Q: What does r2SCAN+rVV10 give for Ca3Cu2O4I2 (space group I4/mmm)?
A: The largest atomic moment is 0.49 μB, the magnetisation is 0.00 T and the lead of parallel spins over the best other order is -64 meV per magnetic atom.

Q: What does r2SCAN meta-GGA give for Cu2MgO4 (space group Fd-3m)?
A: The largest atomic moment is 1.04 μB and the magnetisation is 0.65 T.

Q: What does r2SCAN+rVV10 give for Co3TiSe4 (space group P-4)?
A: The largest atomic moment is 2.15 μB and the magnetisation is 0.00 T.

Q: What does r2SCAN meta-GGA give for TiFe5Si2 (space group P4/mmm) (remark: the magnetic order is undecided)?
A: The largest atomic moment is 2.86 μB, the magnetisation is 0.54 T, the size of the spin polarisation at Fermi level is 75 % and the lead of parallel spins over the best other order is -1.4 meV per magnetic atom.

Q: What does r2SCAN meta-GGA give for NiO(OH) (space group Pmn2_1)?
A: The largest atomic moment is 0.96 μB, the magnetisation is 0.40 T, the size of the spin polarisation at Fermi level is 100 % and the lead of parallel spins over the best other order is 45 meV per magnetic atom.

Task: estimate the r2SCAN+U result for Rb3Co2O5 (space group P1) (remark: the magnetic order is undecided).
Answer: largest atomic moment 2.89 μB, magnetisation 0.07 T and lead of parallel spins over the best other order -227 meV per magnetic atom

Task: estimate the r2SCAN meta-GGA result for Ca7As3 (space group P6_3mc).
Answer: largest atomic moment 0.12 μB

Task: estimate the r2SCAN meta-GGA result for Cr3Si (space group Pm-3n).
Answer: largest atomic moment 1.01 μB, magnetisation 0.00 T, size of the spin polarisation at Fermi level 0.0 % and lead of parallel spins over the best other order -8 meV per magnetic atom